Simulation summary

Ti at the Σ5 (001) twist grain boundary in bcc Mo (most stable site, one solute atom per 0.99 nm²) was studied in r2SCAN, where its shortest Ti-Mo distance from the solute equals 2.69 Å, its Bader charge of the Ti solute equals 1.23 e and its Voronoi volume of the Ti solute equals 17.6 Å³.